Simulation summary

When a CaAuIn(1 0 0) slab [Pnma] (slab thickness = 14.6 Å) is calculated with r2SCAN, the surface energy per unit area is 0.91 J m-2.
When a neutral Li interstitial in LiSrZnF6 [P312] (27-atom cell, from the pure elements) is calculated with SOGGA11 (remark: doubtful: it includes the strain energy of another functional's geometry), the E_form is -5.10 eV.
We ran HSE06 on the neutral Sb vacancy in Zr2Sb [I4/mmm] (30-atom cell, Zr-rich growth conditions) (remark: doubtful: it includes the strain energy of another functional's geometry) and found that its E_form is 2.68 eV.
When ordered AlAs0.4Sb0.6 [Cm] is calculated with PET-MAD-S 1.6+D3(BJ) (machine-learned potential), the shear sound speed (polycrystalline) is 2.810 km/s and the Debye temperature from elastic constants is 312.8 K.
When CdMo23Ir8 [I-4m2] is calculated with HSE06, the electronic density of states near the Fermi level (within about 0.4 eV) is 0.740 states/eV per atom.
We ran HSE06 on a (110) surface slab of MgZrZn2 (t ≈ 12 Å, outermost Mg atoms replaced with Li) and found that its work function φ is 4.22 eV.
When Cs2HfBr2Cl3I [Fmm2] is calculated with GW (G0W0@HSE06), the calculated band gap is 5.44 eV.
We ran HISS on a Mg3SSe2(0 0 1) slab [Immm] (slab thickness = 11.4 Å) and found that its calculated direct band gap is 2.602 eV.
We ran HSE06 on a Sn atom occupying a Sb lattice site in Sc4CSb2 [I4/mmm] (1/10 substitution) and found that its substitution energy E_sub is 0.33 eV.
We ran r2SCAN on Co8C3N [C2/m] and found that its mean atomic volume is 8.9 Å^3/atom.
When a Tl atom occupying an Al lattice site in 3R-copper aluminum oxide (1/16 substitution) is calculated with r2SCAN+rVV10 (remark: doubtful: it includes the strain energy of another functional's geometry), the substitution energy E_sub is 8.35 eV.
We ran HSE06+D3(BJ) on neutral S on the Se site (site 1 of 4) in Hf2TiS2Se4 [P3m1] (relative to the pure elements, supercell of 36 atoms) (remark: doubtful: it includes the strain energy of another functional's geometry) and found that its E_form is -0.29 eV.
We ran optB88-vdW on a Mg atom occupying an Ag lattice site in Ca5Ag2Cd [Fmmm] (1/8 substitution) (remark: doubtful: it includes the strain energy of another functional's geometry) and found that its substitution energy E_sub is 0.99 eV.
When CaSn2Ge2O9 [C2] is calculated with MACE-MPA-0 (machine-learned potential), the E_f is -1.93 eV per atom.
We ran HSE06 on a (11-20)-oriented surface of zinc oxide (ZnO) [R3m] (slab thickness = 8.1 Å) and found that its average nearest-neighbor distance is 1.921 angstrom, its geometric slab thickness excluding atomic radii is 6.468 angstrom and its shortest interatomic contact is 1.854 angstrom.
When a W atom occupying a Co lattice site in Co2AlSi2 [P-3m1] (1/12 substitution) is calculated with PBEsol, the electronic density of states near the Fermi level (within about 0.4 eV) is 0.409 states/eV per atom.
We ran r2SCAN+rVV10 on an Ir3Ni(1 1 0) slab [P4/mmm] (slab thickness = 5.7 Å) and found that its work function φ is 5.44 eV.
We ran r2SCAN+D3(BJ) on a two-dimensional crystal of ZrTi2Sn2Se10 [C2/m] (1-layer-thick film) and found that its calculated band gap is 0.46 eV.
When a two-dimensional crystal of platinum ditelluride (PtTe2) [P63mc] (number of layers: 3) is calculated with rVV10, the electronic density of states near the Fermi level (within about 0.2 eV) is 0.313 states/eV per atom.
When neutral Mn on the Ti site in TiMnO4 [P2/c] (relative to the pure elements, supercell of 24 atoms) is calculated with r2SCAN+rVV10 (remark: not the ground state), the E_form is 3.99 eV.
We ran HSE06 on the neutral Pt vacancy in PtAg5 [P4/mmm] (24-atom cell, Pt-rich growth conditions) (remark: doubtful: it includes the strain energy of another functional's geometry) and found that its E_form is 0.84 eV.
We ran r2SCAN on a Sr2N2F(0 1 0) slab [C2/c] (slab thickness = 8.4 Å) and found that its surface energy per unit area is 0.83 J m-2.
When La2RhAs2 [P63/mmc] is calculated with SOGGA, the electronic density of states near the Fermi level (within about 0.2 eV) is 0.692 states/eV per atom.
We ran BEEF-vdW on a sheet of PbSnS2 [P21/c] (1 layer) (remark: doubtful: it includes the strain energy of another functional's geometry) and found that its E_f is -0.48 eV per atom.